A freestanding sheet of AuI (gold monoiodide) (P4₂/ncm) (1-layer-thick film) was studied in PBE+D3(BJ), where its ⟨d_NN⟩ equals 2.668 Å, its geometric thickness (center to center of the outermost atoms) equals 4.457 Å, its lattice parameter a equals 5.870 Å and its lattice parameter b equals 6.131 Å.

The (010) surface of In3GaN4 (Cm) (6.9 Å film) was studied in DFT (PBEsol), where its ⟨d_NN⟩ equals 2.001 Å, its slab thickness between the outermost nuclei equals 5.657 Å and its separation of the closest pair of atoms equals 1.851 Å.

The (010) surface of FeB-type TiSi (Pnma) (7.2 Å film) was studied in DFT (PBEsol), where its ⟨d_NN⟩ equals 2.435 Å, its slab thickness between the outermost nuclei equals 5.629 Å and its separation of the closest pair of atoms equals 2.349 Å.

The (11-20) surface of CaCd2As2 (P-3m1) (6.6 Å film) was studied in DFT (PBEsol), where its ⟨d_NN⟩ equals 2.718 Å, its slab thickness between the outermost nuclei equals 4.772 Å and its separation of the closest pair of atoms equals 2.658 Å.

B₃Al₂As₅(1 0 0) (C2) (12.4 Å slab) was studied in DFT (r2SCAN), where its ⟨d_NN⟩ equals 2.171 Å, its slab thickness between the outermost nuclei equals 11.93 Å and its separation of the closest pair of atoms equals 2.003 Å.

WSiC₂(112̄0) (R3m) (6.2 Å slab) was studied in DFT (PBE), where its ⟨d_NN⟩ equals 1.884 Å, its slab thickness between the outermost nuclei equals 4.900 Å and its separation of the closest pair of atoms equals 1.805 Å.

Within DFT (PBE), a slab model of the (100) surface of ordered Hf₀.₅Zr₀.₅Si (approximately 11 Å thick, indexed in the ordered unit cell, with Ta on the outermost Zr sites) is found to have a ⟨d_NN⟩ of 2.626 Å, a geometric thickness (center to center of the outermost atoms) of 9.095 Å and a substituent–host NN distance in the slab of 2.574 Å.

The (11-20) surface of TiNbN2 (P-6m2) (7.4 Å film) was studied in DFT (PBE), where its ⟨d_NN⟩ equals 2.055 Å, its slab thickness between the outermost nuclei equals 5.795 Å and its separation of the closest pair of atoms equals 1.952 Å.

Within DFT (PBEsol), CuPt-ordered Ga₀.₅Al₀.₅As(112̄0) (8.0 Å slab) is found to have a ⟨d_NN⟩ of 2.445 Å, a slab thickness between the outermost nuclei of 6.557 Å and a separation of the closest pair of atoms of 2.431 Å.

Within DFT (PBEsol), CoAlO₃(0001) (R3̄) (8.6 Å slab) is found to have a ⟨d_NN⟩ of 1.825 Å, a slab thickness between the outermost nuclei of 6.517 Å and a separation of the closest pair of atoms of 1.772 Å.

Within DFT (r2SCAN), InAlAsBi(112̄0) (R3m) (11.2 Å slab) is found to have a ⟨d_NN⟩ of 2.566 Å, a slab thickness between the outermost nuclei of 9.604 Å and a separation of the closest pair of atoms of 2.411 Å.

Within DFT (PBE), the (0 0 1) face of CdHfO₃ (cadmium hafnate) (C2/m) (7.1 Å slab) is found to have a ⟨d_NN⟩ of 2.048 Å, a slab thickness between the outermost nuclei of 4.764 Å and a separation of the closest pair of atoms of 1.901 Å.

A freestanding sheet of ordered Ta₀.₅Nb₀.₅SSe (C2/m) (2-layer) was studied in PBE+D3(BJ), where its ⟨d_NN⟩ equals 2.508 Å, its geometric thickness (center to center of the outermost atoms) equals 9.643 Å and its mean interlayer d-spacing equals 6.200 Å.

Within DFT (PBE), the (100) surface of TaNbN2 (Imm2) (5.9 Å film) is found to have a ⟨d_NN⟩ of 2.116 Å, a slab thickness between the outermost nuclei of 4.266 Å and a separation of the closest pair of atoms of 2.051 Å.

Within DFT (LDA), the (001) surface of CuAl5 (P2/m) (20.0 Å film) is found to have a ⟨d_NN⟩ of 2.648 Å, a slab thickness between the outermost nuclei of 18.22 Å and a separation of the closest pair of atoms of 2.552 Å.

Within DFT (PBE), rutile iridium dioxide(1 0 0) (4.5 Å slab) is found to have a ⟨d_NN⟩ of 1.966 Å, a slab thickness between the outermost nuclei of 4.112 Å and a separation of the closest pair of atoms of 1.965 Å.

Within DFT (PBE), the (1 1 0) face of SnSe₂ (tin(IV) selenide) (I4̄2d) (17.8 Å slab) is found to have a ⟨d_NN⟩ of 2.537 Å, a slab thickness between the outermost nuclei of 17.75 Å and a separation of the closest pair of atoms of 2.358 Å.

Within DFT (PBE), ordered NbAs₀.₅P₀.₅(0 1 0) (Pc) (9.6 Å slab) is found to have a ⟨d_NN⟩ of 2.516 Å, a slab thickness between the outermost nuclei of 8.811 Å and a separation of the closest pair of atoms of 2.397 Å.

CdZn₂S₂Se(112̄0) (P3m1) (3.9 Å slab) was studied in DFT (r2SCAN), where its ⟨d_NN⟩ equals 2.313 Å, its slab thickness between the outermost nuclei equals 2.894 Å and its separation of the closest pair of atoms equals 2.246 Å.

Within DFT (PBE), wurtzite cadmium(II) sulfide(101̄0) (14.6 Å slab) is found to have a ⟨d_NN⟩ of 2.515 Å, a slab thickness between the outermost nuclei of 12.48 Å and a separation of the closest pair of atoms of 2.429 Å.

CaBi₂(0 0 1) (Cmcm) (11.3 Å slab) was studied in DFT (r2SCAN), where its ⟨d_NN⟩ equals 3.206 Å, its slab thickness between the outermost nuclei equals 9.290 Å and its separation of the closest pair of atoms equals 2.988 Å.

Within DFT (PBEsol), the (010) surface of SnSi3CGe3 (Cm) (9.6 Å film) is found to have a ⟨d_NN⟩ of 2.167 Å, a slab thickness between the outermost nuclei of 8.675 Å and a separation of the closest pair of atoms of 1.784 Å.

δ-titanium mononitride(0 0 1) (10.4 Å slab) was studied in DFT (LDA), where its ⟨d_NN⟩ equals 2.044 Å, its slab thickness between the outermost nuclei equals 8.456 Å and its separation of the closest pair of atoms equals 1.977 Å.

Heusler ZrCo₂Sn(1 1 0) (6.6 Å slab) was studied in DFT (PBEsol), where its ⟨d_NN⟩ equals 2.571 Å, its slab thickness between the outermost nuclei equals 4.617 Å and its separation of the closest pair of atoms equals 2.486 Å.